Computed values

Ti5Si2Te2 (space group #64) was studied in r2SCAN, where its surface energy weighted by Wulff facet area fractions equals 0.57 J/m2, its area fraction of the dominant facet family in the Wulff shape equals 72 %, its flatness of the minimum-surface-energy crystal shape equals 4.79, its elongation ratio of the Wulff shape equals 1.03, its equilibrium morphology sphericity equals 0.62 and its formation energy of a 5 nm nanoparticle equals -0.662 eV per atom. CsHfReN4 (space group #173) was studied in HSE06, where its theoretical VBM–CBM gap equals 2.72 eV.